DFT results

compound, space group, system, experiment, theory, remark, result
BaSc₂Se₄O₁₂, P1̄, -, -, r2SCAN, -, lattice parameter a 5.375 Å; lattice parameter b 7.078 Å; cell length c 7.976 Å
Sn₃GeSSe₇, P3m1, "As_Se (site 6 of 7), 1 of 21 replaced", -, r2SCAN+D3(BJ), -, "lattice parameter a 3.738 Å; cell length c 24.76 Å; doped-site bond distance d_avg, averaged over the 3 nearest neighbours 2.700 Å; per-atom volume change ΔV/V0 -0.268 %"
beta-yttrium disilicate, C2/m, "Ge_O (site 1 of 3), 1 of 21 replaced", -, HSE06, -, "lattice parameter a 6.998 Å; lattice parameter b 8.802 Å; cell length c 4.903 Å; doped-site bond distance d_avg, averaged over the 2 nearest neighbours 2.668 Å; per-atom volume change ΔV/V0 2.921 %"
Na₃Sr₃Sb₂Bi, P6̄2m, -, -, HSE06, -, lattice parameter a 8.297 Å; cell length c 4.890 Å; ρ_calc 4.468 g/cc; mean nearest-neighbor separation 3.283 Å; shortest interatomic distance 3.173 Å
CdHg₂S₂Se, Cmc2₁, "Cl_Se, 1 of 6 replaced", -, r2SCAN, -, "lattice parameter a 12.78 Å; lattice parameter b 7.374 Å; cell length c 6.956 Å; doped-site bond distance d_avg, averaged over the 4 nearest neighbours 2.923 Å; per-atom volume change ΔV/V0 1.370 %"
rock-salt indium nitride, Fm3̄m, "F_N, F doping level: 25%", -, r2SCAN, -, "lattice parameter a 4.835 Å; doped-site bond distance d_avg, averaged over the 6 nearest neighbours 2.418 Å; per-atom volume change ΔV/V0 11.56 %"
1T-hafnium ditelluride, P3̄m1, -, "a = 3.949, c = 6.651 Å (octahedral coordination)", r2SCAN+D3(BJ), -, lattice parameter a 3.968 Å; cell length c 6.755 Å; ρ_calc 7.817 g/cc; mean nearest-neighbor separation 2.878 Å; average layer spacing d_avg 6.755 Å
Rh2AsSb, P21/c, -, -, r2SCAN, -, lattice parameter a 7.487 Å; lattice parameter b 6.310 Å; cell length c 5.807 Å; ρ_calc 9.745 g/cc; mean nearest-neighbor separation 2.492 Å; lattice parameter β (conventional cell) 90.19 °
Ga₈P₇As, P3m1, -, -, r2SCAN, -, lattice parameter a 3.859 Å; cell length c 25.46 Å
perovskite manganese titanate, -, -, "MnTiO3 (pyrophanite, R-3): density 4.54 g/cm³ (specific gravity of mineral)", r2SCAN, not the ground state, lattice parameter a 5.338 Å; lattice parameter b 7.490 Å; cell length c 5.148 Å; ρ_calc 4.866 g/cc; mean nearest-neighbor separation 1.993 Å; shortest interatomic distance 1.959 Å
Zr₅InPb₃, P6₃/mcm, "Na_Zr (7-fold site), 1 of 20 replaced", -, r2SCAN, -, "lattice parameter a 8.901 Å; cell length c 6.035 Å; doped-site bond distance d_avg, averaged over the 7 nearest neighbours 3.032 Å; per-atom volume change ΔV/V0 0.460 %"
NaRhF6, Fm-3m, "O substituting for F, 16.7% O", -, r2SCAN, -, lattice parameter a 8.295 Å; mean distance between the dopant and the closest atom 1.758 Å; per-atom volume change ΔV/V0 1.671 %
In₃Ga₃PAs₅, Cm, "Zn_Ga (site 2 of 3), 1 of 9 replaced", -, r2SCAN, -, "lattice parameter a 15.36 Å; lattice parameter b 4.098 Å; cell length c 9.898 Å; doped-site bond distance d_avg, averaged over the 4 nearest neighbours 2.455 Å; per-atom volume change ΔV/V0 -0.322 %"
In₂Al₂P₃As, Fmm2, "Sn_As, 1 of 4 replaced", -, r2SCAN, -, "lattice parameter a 8.033 Å; lattice parameter b 8.200 Å; cell length c 11.63 Å; doped-site bond distance d_avg, averaged over the 4 nearest neighbours 2.684 Å; per-atom volume change ΔV/V0 1.577 %"
SnGe₅S₃Te₃, P1, -, -, PBEsol, -, lattice parameter a 4.107 Å; lattice parameter b 6.844 Å; cell length c 10.89 Å
protactinium tetrachloride, -, "(001) film, film thickness ~8 Å", -, PBEsol, -, lattice parameter a 8.290 Å; lattice parameter b 8.290 Å; mean nearest-neighbor separation 2.628 Å; out-of-plane distance between the outermost atoms 6.223 Å
ReSeTe, -, sheet, -, r2SCAN, -, lattice parameter a 6.847 Å; lattice parameter b 7.046 Å; out-of-plane distance between the outermost atoms 3.755 Å
TiSn₃SAsSe₆, Cm, far configuration, -, rVV10, -, lattice parameter a 14.14 Å; lattice parameter b 7.863 Å; cell length c 12.76 Å; shortest As–As distance 4.709 Å
AlB2-type ZrB2, P6/mmm, "Sb substituting for Zr, 4.17% Sb", -, r2SCAN, -, "lattice parameter a 3.167 Å; cell length c 3.577 Å; doped-site bond distance d_avg, averaged over the 12 nearest neighbours 2.612 Å; per-atom volume change ΔV/V0 0.672 %"
InAlAsSb, R3m, "Cd_In (next to 1 As and 3 Sb), 1 of 8 replaced", -, r2SCAN, -, "lattice parameter a 4.305 Å; cell length c 43.01 Å; doped-site bond distance d_avg, averaged over the 4 nearest neighbours 2.710 Å; per-atom volume change ΔV/V0 -0.582 %"
C15 ZrMo2, Fd-3m, "Ta substituting for Zr, 1 in 8", -, r2SCAN, -, "lattice parameter a 7.576 Å; doped-site bond distance d_avg, averaged over the 16 nearest neighbours 3.160 Å; per-atom volume change ΔV/V0 -0.851 %"
MgNi₆Ge₆, P6/mmm, -, -, r2SCAN, -, lattice parameter a 5.043 Å; cell length c 7.790 Å; ρ_calc 7.863 g/cc; mean nearest-neighbor separation 2.457 Å; shortest interatomic distance 2.429 Å
NbCo₅, F4̄3m, -, -, PBEsol, -, lattice parameter a 6.511 Å
Hf₂Nb₂CN₂, C2, -, -, r2SCAN, -, lattice parameter a 6.341 Å; lattice parameter b 8.952 Å; cell length c 4.444 Å